{"formula": "cubic Laves phase YbIr₂", "xc": "DFT-r2SCAN", "density of states N(E) averaged over approximately EF ± 0.4 eV [states/eV per atom]": 0.805}
{"formula": "cubic V₆MoFe", "sg": "Pm3̄", "case": "Va_Mo⁰, calculated in a cell of 32 atoms", "xc": "DFT (LDA)", "density of states N(E) averaged over approximately EF ± 0.4 eV [states/eV per atom]": 1.184}
{"formula": "Mn3N2", "sg": "P4/mmm", "case": "Ge substituting for Mn (5-fold site), 1 in 24", "xc": "r2SCAN+rVV10", "density of states N(E) averaged over approximately EF ± 0.4 eV [states/eV per atom]": 0.332, "spin polarization near the Fermi level [%]": -3.00, "total spin magnetic moment of the cell [Bohr magnetons]": 3.068, "highest spin magnetic moment among all atomic sites [Bohr magnetons]": 3.750}
{"formula": "tetragonal MgRu₂Ge₂", "sg": "P4/mbm", "case": "Au_Ru, 1 out of 12", "xc": "r2SCAN+rVV10", "density of states N(E) averaged over approximately EF ± 0.4 eV [states/eV per atom]": 0.336}
{"formula": "Pd3Ge", "sg": "I4/mcm", "case": "Ag substituting for Pd (13-fold site), 1 in 24", "xc": "DFT-HSE06", "density of states N(E) averaged over approximately EF ± 0.4 eV [states/eV per atom]": 0.206}
{"formula": "tetragonal Tl₂CuCl₂Br₂", "sg": "I4/mmm", "xc": "DFT-PBEsol", "density of states N(E) averaged over approximately EF ± 0.4 eV [states/eV per atom]": 0.377}
{"formula": "monoclinic PdPt₆", "sg": "C2/m", "xc": "SCAN+rVV10", "density of states N(E) averaged over approximately EF ± 0.4 eV [states/eV per atom]": 1.427}
{"formula": "trigonal NbTi₂Si₃C₆", "sg": "P3m1", "case": "Nb_Si⁰ (site 1 of 3), calculated in a cell of 48 atoms", "xc": "DFT-r2SCAN", "density of states N(E) averaged over approximately EF ± 0.4 eV [states/eV per atom]": 0.281}
{"formula": "hexagonal Ta₃CN₂", "sg": "P6̄m2", "case": "Si_C, 25% Si doping", "xc": "mTASK", "density of states N(E) averaged over approximately EF ± 0.4 eV [states/eV per atom]": 0.281}
{"formula": "HfZrFe2Cu", "sg": "Cc", "xc": "DFT-PBEsol", "density of states N(E) averaged over approximately EF ± 0.4 eV [states/eV per atom]": 1.089, "formation energy referenced to the C2/c phases of Zr₂Fe₂Cu and Hf₂Fe₂Cu [meV atom⁻¹]": 0.735}
{"formula": "tetragonal Mg₂AuIn", "sg": "P4/mmm", "case": "Pb_In, 1 out of 8", "xc": "N12", "density of states N(E) averaged over approximately EF ± 0.4 eV [states/eV per atom]": 0.354}
{"formula": "Sc6PtTe2", "sg": "P31m", "xc": "DFT-PBEsol", "density of states N(E) averaged over approximately EF ± 0.4 eV [states/eV per atom]": 1.080}
{"formula": "monoclinic Pt₆Pd₄Si₅", "sg": "C2", "xc": "DFT-PBEsol", "density of states N(E) averaged over approximately EF ± 0.4 eV [states/eV per atom]": 0.330}
{"formula": "tetragonal ZrTaSi", "sg": "P4/nmm", "case": "v_Ta⁰, calculated in a cell of 24 atoms", "xc": "r2SCAN+rVV10+SOC", "density of states N(E) averaged over approximately EF ± 0.4 eV [states/eV per atom]": 0.530}
{"formula": "orthorhombic Mg₄YAg", "sg": "Pmma", "case": "Zn_Mg (next to 2 Ag, 8 Mg and 2 Y), 1 out of 16", "xc": "r2SCAN+D3(BJ)-ATM", "density of states N(E) averaged over approximately EF ± 0.4 eV [states/eV per atom]": 0.441}
{"formula": "auricupride (AuCu₃)", "case": "Al_Cu, 1 out of 24", "xc": "DFT-r2SCAN", "remark": "doubtful", "density of states N(E) averaged over approximately EF ± 0.4 eV [states/eV per atom]": 0.292}
{"formula": "Rh3CuAl2", "sg": "P4/mmm", "case": "neutral Rh vacancy (8-fold site), 24-atom cell", "xc": "DFT-PBEsol", "density of states N(E) averaged over approximately EF ± 0.4 eV [states/eV per atom]": 0.520}
{"formula": "monoclinic ordered VPtS₀.₅Se₃.₅", "sg": "Pm", "case": "Va_Se⁰ (site 1 of 7), calculated in a cell of 24 atoms", "xc": "rVV10", "density of states N(E) averaged over approximately EF ± 0.4 eV [states/eV per atom]": 0.481, "spin polarization near the Fermi level [%]": 36.89, "total spin magnetic moment of the cell [Bohr magnetons]": 2.045, "highest spin magnetic moment among all atomic sites [Bohr magnetons]": 0.945}
{"formula": "Ti6Rh7Al16", "sg": "Fm-3m", "case": "Zr substituting for Ti, 1 in 6", "xc": "r2SCAN-L", "density of states N(E) averaged over approximately EF ± 0.4 eV [states/eV per atom]": 0.555}
{"formula": "orthorhombic Ta₄Ni₃", "sg": "Cmmm", "case": "Ni_Ta⁰ (14-fold site), calculated in a cell of 28 atoms", "xc": "HISS", "density of states N(E) averaged over approximately EF ± 0.4 eV [states/eV per atom]": 0.570}
{"formula": "trigonal ordered YPt₂In₀.₅Ga₀.₅", "sg": "P3̄m1", "case": "Zn_Pt (next to 3 Ga, 4 Pt and 4 Y), 6.25% Zn doping", "xc": "r2SCAN+SOC", "density of states N(E) averaged over approximately EF ± 0.4 eV [states/eV per atom]": 0.468}
{"formula": "Cu₂VS₄", "case": "two-dimensional structure", "xc": "BEEF-vdW", "density of states N(E) averaged over approximately EF ± 0.4 eV [states/eV per atom]": 0.622, "spin polarization near the Fermi level [%]": -19.15, "highest spin magnetic moment among all atomic sites [Bohr magnetons]": 0.148}
{"formula": "orthorhombic Mg₅ZnGa₆", "sg": "Immm", "xc": "HISS", "density of states N(E) averaged over approximately EF ± 0.4 eV [states/eV per atom]": 0.294}
{"formula": "tetragonal W₂Mo₅", "sg": "I4/mmm", "case": "v_Mo⁰ (next to 8 W), calculated in a cell of 35 atoms", "xc": "DFT-r2SCAN", "density of states N(E) averaged over approximately EF ± 0.4 eV [states/eV per atom]": 0.559}
{"formula": "Y2CrAgC", "sg": "P4/mmm", "xc": "MS1", "density of states N(E) averaged over approximately EF ± 0.4 eV [states/eV per atom]": 0.478, "spin polarization near the Fermi level [%]": -12.22, "highest spin magnetic moment among all atomic sites [Bohr magnetons]": 2.864}
{"formula": "hexagonal ScNi₅", "sg": "P6/mmm", "case": "Mn_Ni (6-fold site), 10% Mn doping", "xc": "LDA (VWN)", "density of states N(E) averaged over approximately EF ± 0.4 eV [states/eV per atom]": 1.141, "spin polarization near the Fermi level [%]": -10.05, "total spin magnetic moment of the cell [Bohr magnetons]": 4.17, "highest spin magnetic moment among all atomic sites [Bohr magnetons]": 2.625}
{"formula": "trigonal HfNi₃Zn₂", "sg": "P3̄m1", "xc": "DFT-HSE06", "density of states N(E) averaged over approximately EF ± 0.4 eV [states/eV per atom]": 0.453}
{"formula": "tetragonal TiWRu₃Co₃", "sg": "P4mm", "xc": "r2SCAN+rVV10+SOC", "density of states N(E) averaged over approximately EF ± 0.4 eV [states/eV per atom]": 1.042}
{"formula": "rhombohedral Pt₄Bi₃SbAs₄", "sg": "R3", "xc": "DFT-HSE06", "density of states N(E) averaged over approximately EF ± 0.4 eV [states/eV per atom]": 0.126}
{"formula": "rhombohedral FeGa", "sg": "R3̄m", "case": "Ru_Fe (site 1 of 3), 1 out of 13", "xc": "vdW-DF2", "density of states N(E) averaged over approximately EF ± 0.4 eV [states/eV per atom]": 0.804, "spin polarization near the Fermi level [%]": -35.36, "highest spin magnetic moment among all atomic sites [Bohr magnetons]": 2.147}
{"formula": "hexagonal Ni₅Ge₃", "sg": "P6₃/mcm", "case": "Sb_Ge, 1 out of 12", "xc": "DFT-r2SCAN", "density of states N(E) averaged over approximately EF ± 0.4 eV [states/eV per atom]": 0.403}
{"formula": "tetragonal Ta₂Si", "sg": "I4/mcm", "case": "Al_Ta, 1 out of 16", "xc": "DFT-r2SCAN", "density of states N(E) averaged over approximately EF ± 0.4 eV [states/eV per atom]": 0.511}